r²SCAN run on amorphous InGaZnO4, In atom (bonded to 5 O; 2.65 Å from the defect) at interstitial H (charge -1; as a hydroxyl; nearest metals Zn at 2.4 Å, In at 2.6 Å, In at 2.6 Å, Zn at 2.8 Å and In at 3.2 Å) (remark: such values missed their lab check, which had only other elements; a learned potential made the glass; it may ionize in a larger cell; metals trap two of the electrons, and in HSE06 such forms are almost never as stable as charge +1; includes a lasting rearrangement of the glass) finished: ¹¹⁵In quadrupolar coupling constant C_Q = -258 MHz, EFG tensor asymmetry = 0.89